Simulation summary

Crystal & Symmetry & System & Theory & Result \\
\hline
orthorhombic Ag$_3$Zn$_3$Sn$_2$ & #25 & +2.25% shear strain between [010] and [001] & PBE & strain energy per atom -0.081 meV atom⁻¹; shearing stress 0.014 GPa \\
Ba4As3 & I-43d & - & PBEsol & a-axis length 9.831 Å; density ρ 5.412 g/cm³; mean nearest-neighbour (NN) spacing 3.276 Å; minimum distance from Ba to its nearest neighbors 3.276 Å; longest Ba–neighbour distance in the first coordination sphere 3.786 Å \\
tetragonal InLiO & #123 & - & SevenNet-0 (machine-learned potential) & G$_{VRH}$ 28.73 GPa; Young's modulus E in the Hill approximation 74.56 GPa; elastic stiffness c11 127.5 GPa; elastic stiffness c12 33.17 GPa; elastic stiffness c13 1.81 GPa; elastic stiffness c33 233.6 GPa \\
diopside (CaMgSi2O6) & C2/c & +2% biaxial strain in the (001) plane & PBEsol & theoretical minimum direct band gap 4.845 eV \\